Calculated properties

Formula & System & Method & Remark & Result \\
\hline
P_Si at the (131) twin boundary in C54 TiSi$_2$ & one impurity atom per 0.73 nm², a being the shortest cell edge and c the longest & PBEsol & not checked against measurements & E$_{seg}$ at the most stable segregation site, relative to a substitutional site in bulk TiSi$_2$ (negative if bound) -0.08 eV \\
Cl substituting for Si at the coincidence interface of C54 TiSi2(001) with Ru(0001) & substituting on the most compressed Si site, one solute atom per 0.79 nm², matched at 1:3 surface cells, rotated by 29.9°, Ru strained by 2% and 1.4%, with a the shortest axis and c the longest & r2SCAN & not checked against measurements; an idealized interface, with no sites tried inside the Ru & ΔE$_{seg}$ from a substitutional site in bulk TiSi$_2$ (negative = attractive) 0.89 eV \\
Cl substituting for Ti at the coincidence interface of C54 TiSi2(001) with Ti-terminated TiN(111) & substituting on the most open Ti site, one solute atom per 1.38 nm², matched at 7:19 surface cells, rotated by 4.2°, TiN strained by -3.1% and -3.6%, with a the shortest axis and c the longest & r2SCAN & not checked against measurements; an idealized interface, with no sites tried inside the TiN; the host has moments that may be an artifact; the interface was relaxed in a higher electronic state; the solute relaxes over 1 Å off that site & ΔE$_{seg}$ from a substitutional site in bulk TiSi$_2$ (negative = attractive) -3.89 eV \\
P substituting for Ti at the coincidence interface of C54 TiSi2(001) with Si-terminated 3C-SiC(111) & one solute atom per 0.59 nm², matched at 3:7 surface cells, rotated by 10.7°, SiC strained by 1.6% and 1%, with a the shortest axis and c the longest & RPBE & not checked against measurements; an idealized interface, with no sites tried inside the SiC; the two sides sheared, so it depends on the coverage; the solute relaxes over 1 Å off that site & E$_{seg}$ at the most stable segregation site, relative to a substitutional site in bulk TiSi$_2$ (negative if bound) -2.54 eV \\
substitution of Si by S at the coherent interface formed by C54 TiSi$_2$(001) and the O-terminated (0001) surface of α-quartz SiO$_2$ & one solute in every 0.59 nm², 1:1 surface cells coincident, 0.1° twist, SiO$_2$ lattice strained by -2.9% and -3.4%, axes ordered from a (shortest) to c (longest) & PBEsol & not checked against measurements; an idealized interface, with no sites tried inside the SiO2 & E$_{seg}$ at the most stable segregation site, relative to a substitutional site in bulk TiSi$_2$ (negative if bound) -0.71 eV \\
Ti substituting for Si at the metastable form of the coincidence interface of C54 TiSi2(001) with N-terminated wurtzite AlN(000-1) & substituting for Si 3.0 Å from the interface plane, one antisite atom per 0.79 nm², matched at 4:9 surface cells, rotated by 0.1°, AlN strained by 2.5% and 1.9%, with a the shortest axis and c the longest & r2SCAN & not checked against measurements; an idealized interface, with no sites tried inside the AlN; the clean interface may be only metastable & ΔE$_{seg}$ from a substitutional site in bulk TiSi$_2$ (negative = attractive) -1.21 eV \\
Cl substituting for Ti at the coincidence interface of C54 TiSi2(001) with bcc Ta(110) & substituting on the most open Ti site, one solute atom per 1.18 nm², matched at 6:15 surface cells, rotated by 10.7°, Ta strained by 1.6% and 0.2%, with a the shortest axis and c the longest & r2SCAN & not checked against measurements; an idealized interface, with no sites tried inside the Ta & ΔE$_{seg}$ from a substitutional site in bulk TiSi$_2$ (negative = attractive) -3.75 eV \\
Si substituting for Ti at the coincidence interface of C54 TiSi2(001) with two sheets of graphene & one antisite atom per 0.59 nm², matched at 1:4 surface cells, rotated by 0.1°, graphene strained by -2.8% and -3.4%, with a the shortest axis and c the longest & r2SCAN+rVV10 & not checked against measurements; an idealized interface, with no sites tried inside the graphene; the antisite atom relaxes over 1 Å off that site & E$_{seg}$ at the most stable segregation site, relative to a substitutional site in bulk TiSi$_2$ (negative if bound) -2.68 eV \\